Simulation summary

formula & space group & system & functional & remark & lowest zone-center optical phonon frequency (negative if imaginary) [cm⁻¹] \\
\hline
NbRu & P-6m2 & on the lattice of MoRu & PBE & doubtful & 86.14 \\
Na2PbClF6 & Fm-3m & - & PBEsol & - & -115.8 \\
PtNiAs & P4/nmm & - & PET-OMat-S (machine-learned potential) & - & 31.03 \\
CoTiSn & P6_3/mmc & - & PET-OMat-S (machine-learned potential) & - & 94.12 \\
VCrSi2 & P21 & - & vdW-DF & - & 147.1 \\
ZnGeN2 & P-6m2 & - & LDA & doubtful: it relaxed to a cell whose proportions differ from the given one's by over 8% & -306.6 \\
t-Te & - & (0001)-plane biaxial strain: -0.75% & vdW-DF2 & doubtful: it relaxed to a cell whose proportions differ from the given one's by over 8% & 71.64 \\
TaS2 & - & two-dimensional structure, +1.2% in-plane biaxial strain & PBE & - & 211.5 \\